Calculated properties

## Cs3Ag2I in P4/mmm
MACE-MPA-0+D3(BJ) (machine-learned potential) results
lowest optical phonon at the zone centre (negative if imaginary): 29.48 cm⁻¹

## FeIrPdMn in I-4m2
PET-OMat-S (machine-learned potential) results
bulk modulus: 101 GPa